First-principles data

| Formula | Case | Theory | Remark | Result |
|---|---|---|---|---|
| 2×2 adatom structure of clean Si(111) | band of the antisymmetric As-H stretch of AsH2 bonded to Si (one mode per cell) at the reacting site after the step AsH3(g) → AsH2* + H* (at an adatom and the nearest rest atom (bare Si and bare Si)), 1.5 nm² supercell | rev-vdW-DF2 | the product may have lower forms | mean bond length ⟨r⟩ of the stretching bonds 1.536 Å |
| a-SiO<sub>2</sub> with 4.1 surface OH sites per nm² | band of the Si-O stretch of O bonded to Hf and Si (mixed with the bend of OH bonded to Si; motion of the slab's own bonds; the lower in wavenumber of 2 such; 2 modes per cell) at the reacting site after the step O-H* + O-Hf(NEtMe)3* → (O)2Hf(NEtMe)2* + HNEtMe (earlier: Hf(NEtMe)4 binds at O-H and loses NEtMe as HNEtMe), 1.5 nm² supercell | PBEsol | one small patch, and a learned potential made the glass; the product may have lower forms | mean bond length ⟨r⟩ of the stretching bonds 1.622 Å |
| bare molybdenum (110) substrate | band of the symmetric Mo-C stretch of CH bonded to two C and Mo (one mode per cell) at the reacting site after the step aniline → NHPh* + H* (aniline dissociates at a bond to H), 1.1 nm² supercell | r²SCAN+rVV10 | the product may have lower forms | mean bond length ⟨r⟩ of the stretching bonds 2.347 Å; bond-parallel Cartesian force constant k<sub>∥</sub> between the two bonded atoms 4.5 eV/Å²; relative contribution of the named vibration to the band 60 % |
| bare rhodium (111) substrate | band of the C-H stretch of CH3 bonded to C (mixed with the C-H stretch of CH2 bonded to C and two Rh; the higher in wavenumber of 2 such; one mode per cell) at the reacting site before the step Et* + H* → C2H6 (earlier: C2H6 dissociates at a bond to H), 1.0 nm² supercell | PBEsol | - | mean bond length ⟨r⟩ of the stretching bonds 1.107 Å |
| β-Si<sub>3</sub>N<sub>4</sub>(10-10) (NH<sub>2</sub>: 4.5 nm⁻², NH: 4.5 nm⁻²) | band of the Si-N stretch of NH2 bonded to Si (mixed with the antisymmetric Si-N stretch of NH bonded to two Si; 4 modes per cell) at the reacting site before the step N-H* + Hf(NMe2)4 → N-Hf(NMe2)3* + HNMe2, 1.3 nm² supercell | PBEsol | - | mean bond length ⟨r⟩ of the stretching bonds 1.738 Å |
| a-Al<sub>2</sub>O<sub>3</sub> with 7.2 surface OH sites per nm² | band of the O-H stretch of weakly hydrogen-bonded OH bonded to Al (one mode per cell) at the reacting site after the step O-H* + HfCl4 → O-HfCl3* + HCl, 1.1 nm² supercell | rev-vdW-DF2 | one small patch, and a learned potential made the glass; other bonds also changed, which the equation doesn't show; the product may have lower forms | mean bond length ⟨r⟩ of the stretching bonds 0.971 Å |
| a-InGaZnO<sub>4</sub> with 6.9 surface OH sites per nm² | band of the C-C stretch of CH3 bonded to C (mixed with the rock of CH3 bonded to C; antisymmetric N-C stretch of CH2 bonded to C and N; the higher in wavenumber of 2 such; one mode per cell) at the reacting site before the step O-H* + O-SiH2(NEt2)* → (O)2SiH2* + HNEt2 (earlier: SiH2(NEt2)2 binds at O-H and loses NEt2 as HNEt2), 1.2 nm² supercell | r²SCAN+rVV10 | one small patch, and a learned potential made the glass | mean bond length ⟨r⟩ of the stretching bonds 1.521 Å; bond-parallel Cartesian force constant k<sub>∥</sub> between the two bonded atoms 18.3 eV/Å²; relative contribution of the named vibration to the band 48 % |
| bare ruthenium (0001) substrate | band of the antisymmetric Ru-O stretch of O bonded to two Ru (one mode per cell) at the reacting site after the step RuO4 → RuO3* + O*, 1.0 nm² supercell | PBEsol | the product may have lower forms | mean bond length ⟨r⟩ of the stretching bonds 1.919 Å |
| diamond(111), with one H on each top C atom | band of the C-H stretch of CH bonded to three C (the higher in wavenumber of 2 such; 3 modes per cell) at the reacting site after the step C-H* + Hf(NMe2)4 → C-Hf(NMe2)3* + HNMe2, 0.9 nm² cell | rev-vdW-DF2 | the product may have lower forms | mean bond length ⟨r⟩ of the stretching bonds 1.108 Å |
| Ge(100)-(2×1):H,SH (one of each per dimer, SH at the same end of every dimer in a row) | band of the S-H stretch of weakly hydrogen-bonded SH bonded to Ge (one mode per cell) at the reacting site after the step S-H* + MoO2Cl2 → S-MoO2Cl* + HCl, 1.3 nm² supercell | r²SCAN+rVV10 | the product may have lower forms | mean bond length ⟨r⟩ of the stretching bonds 1.348 Å; bond-parallel Cartesian force constant k<sub>∥</sub> between the two bonded atoms 24.3 eV/Å²; H···S hydrogen-bond length 2.72 Å |
| a-HfO<sub>2</sub> with 6.7 surface OH sites per nm² | band of the symmetric Si-C stretch of CH3 bonded to Si (one mode per cell) at the reacting site after the step O-H* + SiMe3(NMe2) → O-SiMe3* + HNMe2, 1.2 nm² supercell | PBEsol | one small patch, and a learned potential made the glass; the product may have lower forms | mean bond length ⟨r⟩ of the stretching bonds 1.879 Å |